Crystal & Symmetry & System & Functional & Remark & Result \\
\hline
PdZrAs2 & - & (100)-oriented slab, around 8 Å in thickness, indices relative to the ordered structure's axes & HSE06 hybrid DFT & - & electronic DOS in a window of about ±0.2 eV centered on the Fermi energy 0.454 states/eV per atom \\
Po & Pm-3m & (110) surface, 11.7 Å film & r2SCAN meta-GGA & doubtful & electronic DOS in a window of about ±0.2 eV centered on the Fermi energy 0.516 states/eV per atom \\
ScTi4In5 & P4/mmm & (110) face, 8.5-Å-thick slab & DFT (PBEsol) & - & electronic DOS in a window of about ±0.2 eV centered on the Fermi energy 1.075 states/eV per atom \\
Ba2AgSi & - & (11-20)-oriented slab, thickness ≈ 9 Å, indices referred to the ordered cell, Cu substituted for the outermost Ag & DFT (PBEsol) & - & electronic DOS in a window of about ±0.2 eV centered on the Fermi energy 0.715 states/eV per atom; spin polarization near E_F 9.60 %; largest single-site spin moment (m_max) 0.015 μ_B \\
fluorite-type PtAl2 & Fm-3m & - & BEEF-vdW & - & electronic DOS in a window of about ±0.2 eV centered on the Fermi energy 0.395 states/eV per atom; avg. Fermi velocity v_F 9.944 10⁵ m/s \\
Ta3Mo5 & I4mm & - & DFT-LDA & - & electronic DOS in a window of about ±0.2 eV centered on the Fermi energy 0.503 states/eV per atom \\
HfAuIn & P-6m2 & (11-20) face, 9.3-Å-thick slab & HSE06 hybrid DFT & doubtful & electronic DOS in a window of about ±0.2 eV centered on the Fermi energy 0.451 states/eV per atom \\
Co5Pd2 & C2/m & (100) face, 8.4-Å-thick slab & PBEsol+SOC & - & electronic DOS in a window of about ±0.2 eV centered on the Fermi energy 1.219 states/eV per atom; largest single-site spin moment (m_max) 1.920 μ_B; maximum absolute local orbital moment 0.125 μ_B \\
NpAsTe & P4/nmm & (100) face, 8.1-Å-thick slab & r2SCAN meta-GGA & doubtful: the cell isn't fully relaxed & electronic DOS in a window of about ±0.2 eV centered on the Fermi energy 0.416 states/eV per atom; spin polarization near E_F 84.85 %; largest single-site spin moment (m_max) 3.697 μ_B \\
Y5NiAu4 & P4/mmm & (101) face, 10.3-Å-thick slab & HSE06 hybrid DFT & - & electronic DOS in a window of about ±0.2 eV centered on the Fermi energy 0.488 states/eV per atom \\
SrCa2Au & P4mm & (110) face, 10.6-Å-thick slab & r2SCAN meta-GGA & - & electronic DOS in a window of about ±0.2 eV centered on the Fermi energy 0.887 states/eV per atom \\
SrNi2Ga2 & P4/nmm & (100) face, 4.2-Å-thick slab & DFT (PBEsol) & doubtful & electronic DOS in a window of about ±0.2 eV centered on the Fermi energy 0.469 states/eV per atom \\
Cu2NiAsS4 & I-42m & (100) face, 10.4-Å-thick slab & r2SCAN meta-GGA & - & electronic DOS in a window of about ±0.2 eV centered on the Fermi energy 0.430 states/eV per atom \\
Ti4CuBi2 & I4/mcm & (100) face, 10.5-Å-thick slab & HSE06 hybrid DFT & - & electronic DOS in a window of about ±0.2 eV centered on the Fermi energy 0.757 states/eV per atom \\
La4YIn5 & P4/mmm & (110) face, 10.8-Å-thick slab & EV93 & - & electronic DOS in a window of about ±0.2 eV centered on the Fermi energy 0.810 states/eV per atom \\
D03 Ta3W & Fm-3m & - & r2SCAN+SOC & - & electronic DOS in a window of about ±0.2 eV centered on the Fermi energy 1.042 states/eV per atom; avg. Fermi velocity v_F 6.035 10⁵ m/s \\
LaSc2Al3 & - & (110)-oriented slab, around 12 Å in thickness, indices relative to the ordered structure's axes & HSE06 hybrid DFT & - & electronic DOS in a window of about ±0.2 eV centered on the Fermi energy 0.335 states/eV per atom \\
BaIrAs2 & - & (001)-oriented slab, thickness ≈ 11 Å, indices referred to the ordered cell, Ru substituted for the outermost Ir & HSE06 hybrid DFT & - & electronic DOS in a window of about ±0.2 eV centered on the Fermi energy 0.308 states/eV per atom \\
Pd4P & I4_1/a & (001) face, 5.6-Å-thick slab & r2SCAN+SOC & - & electronic DOS in a window of about ±0.2 eV centered on the Fermi energy 0.590 states/eV per atom \\
CaNbB4 & P6/mmm & (11-20) face, 6.2-Å-thick slab & r2SCAN+D3(BJ) & - & electronic DOS in a window of about ±0.2 eV centered on the Fermi energy 0.449 states/eV per atom \\
TaNb2C2 & R-3m & - & rev-vdW-DF2 & - & electronic DOS in a window of about ±0.2 eV centered on the Fermi energy 0.379 states/eV per atom \\
SnMoSe4 & Cm & - & DFT-LDA & - & electronic DOS in a window of about ±0.2 eV centered on the Fermi energy 0.464 states/eV per atom \\
BaCuSi & P-6m2 & (11-20) surface, 10.3 Å film & DFT-LDA & - & electronic DOS in a window of about ±0.2 eV centered on the Fermi energy 0.769 states/eV per atom \\
MnNiGe & Pnma & (001) face, 3.5-Å-thick slab & r2SCAN meta-GGA & - & electronic DOS in a window of about ±0.2 eV centered on the Fermi energy 0.418 states/eV per atom; spin polarization near E_F -38.82 %; largest single-site spin moment (m_max) 4.219 μ_B \\
LuBiO2 & R-3m & (11-20) face, 6.8-Å-thick slab & vdW-DF-cx & - & electronic DOS in a window of about ±0.2 eV centered on the Fermi energy 0.088 states/eV per atom \\
full-Heusler TiMn2Ge & - & - & BEEF-vdW & - & electronic DOS in a window of about ±0.2 eV centered on the Fermi energy 0.772 states/eV per atom; avg. Fermi velocity v_F 2.161 10⁵ m/s; spin polarization near E_F -92.26 %; largest single-site spin moment (m_max) 1.196 μ_B \\
SrCa4Mg & - & (110)-oriented slab, around 8 Å in thickness, indices relative to the ordered structure's axes & AM05 & - & electronic DOS in a window of about ±0.2 eV centered on the Fermi energy 1.210 states/eV per atom \\
HfWN & P3m1 & (11-20) face, 7.8-Å-thick slab & HSE12s+SOC & - & electronic DOS in a window of about ±0.2 eV centered on the Fermi energy 0.410 states/eV per atom \\
Ni3Si4 & C2/m & (001) face, 9.0-Å-thick slab & DFT-LDA & - & electronic DOS in a window of about ±0.2 eV centered on the Fermi energy 0.288 states/eV per atom \\
RuRhAlSi & F-43m & (110) face, 10.4-Å-thick slab & HSE12s & - & electronic DOS in a window of about ±0.2 eV centered on the Fermi energy 0.316 states/eV per atom \\
Fe6Co5Ni & P-3m1 & (10-10) face, 10.3-Å-thick slab & DFT (PBEsol) & - & electronic DOS in a window of about ±0.2 eV centered on the Fermi energy 0.884 states/eV per atom; spin polarization near E_F -60.34 % \\
Ni3Ge4 & C2/m & (001) face, 4.7-Å-thick slab & DFT-LDA & - & electronic DOS in a window of about ±0.2 eV centered on the Fermi energy 0.667 states/eV per atom \\